Calculated properties

Calculations on a thin (010)-oriented layer of NaGaO2 (roughly 7 Å in thickness, outermost Na sites occupied by Ag) with DFT-PBEsol yield an ionization energy of 5.99 eV. Calculations on the Hf4VGa3 (100) surface in I4/mcm, tetragonal (t_film = 10.4 Å) with DFT-HSE06 yield a density of states within about 0.2 eV of the Fermi level of 0.629 states/eV per atom.